Calculated properties

CCSD(T)//ωB97X-D3(BJ) gives dissociative ionization of gaseous SeO(OH)2 into Se(OH)2 + O⁺ + 2 e⁻ by electron impact (remark: not checked against measurements) a thermochemical threshold energy at 0 K of 17.64 eV.

transition-state theory on ωB97M(2)//PBE0-D3(BJ) with Lindemann falloff predicts that the gas-phase reaction Al(CH3CH(CH2)CH3)2(EtCp) → Al(CH3CH(CH2)CH3)(EtCp)(CH3) + CH3CHCH2 (remark: the same calculation in ωB97M-V missed its lab check on main-group rates; a bond opens before this saddle, over an unknown barrier) has a log10 of an upper bound on the rate constant in s⁻¹ (300 °C, in 100 Pa of N2) of -4.2.

TASK predicts that interstitial H near the a-HfO2/a-InGaZnO4 interface (1.0 Å from interface 2 in a-InGaZnO4, bonded to 1 O for q = +1 and to 1 Hf + 2 Zn for q = -1) (remark: one site in one model; one charge is only metastable; the same calculation in HSE06 missed its lab check) has a transition level above valence band of amorphous InGaZnO4 (+1/-1) of 3.40 eV.

rev-vdW-DF2//r2SCAN+rVV10 gives H2 adsorbed on bare WC(0001), ending in W (0.88 nm² supercell) (remark: not checked against measurements) a molecular adsorption energy (negative if bound) of -0.45 eV.

r2SCAN predicts that an O atom (bonded to 1 In, 1 Ga and 1 Zn; 3.14 Å from the defect) at interstitial H (charge -1; as H on metal; nearest metals Zn at 1.7 Å, In at 2.2 Å, In at 2.2 Å, Ga at 2.9 Å and In at 3.3 Å) in low-density a-InGaZnO4 (ρ = 4.75 g/cm³) (remark: not checked against measurements; a learned potential made the glass; usually not the lowest form at this charge; includes a lasting rearrangement of the glass; without the cell's charged background, about 0.2 eV higher per unit of positive charge; with the core hole its sign may differ) has an initial-state O 1s binding-energy shift (relative to its element's mean in the defect-free film) of -0.04 eV and an initial-state O 1s binding-energy shift (relative to the same atom without the defect) of -0.10 eV.

PBEsol on HSE06 geometries gives a vacancy of O in monoclinic HfO2 (P21/c) (charge -2, spin 1, on the O site with 4 Hf at a mean 2.20 Å, about C1 symmetry, nucleus: Hf with 6 O at 2.05 to 2.29 Å, 3.3 Å from the atom with the most spin) (remark: the ground state is unsure) a net spin on the atom (in its Voronoi cell) of 0.271 electrons.

r2SCAN gives InP:Se (F-43m, N_Se = 7.3×10²⁰ cm⁻³, 3.7% of P sites) (regular array of uncharged dopant atoms, r2SCAN+rVV10-optimized cell of the undoped host, spin-orbit effects omitted) (remark: the same calculation in HSE06 missed its lab check; the sampled k-points may miss some valleys) a rise of the absorption edge (undoped host with as many electrons in jellium) of 1.021 eV, an optical effective mass (undoped host with as many electrons in jellium) of 0.276 m_e and a unscreened plasma energy (undoped host with as many electrons in jellium) of 1.91 eV.

HSE06-D3(BJ)//r2SCAN+rVV10 predicts that the ligand transfer F* + AlCl(CH3)2 → Cl* + AlF(CH3)2, which hands Cl to a top Si atom (originally bonded to 3 O and 1 F) on amorphous SiO2 with 4.1 F per nm² (1.45 nm² cell) (remark: r2SCAN+rVV10 missed its lab check on barriers; a higher saddle may lie on the way; one patch of a glass that a learned potential made) has an activation barrier (from the adsorbed state) of 1.10 eV, a transition-state energy (relative to the separated reactants) of 0.27 eV and an overall barrier (largest rise from any state to a later one, desorption included) of 1.15 eV.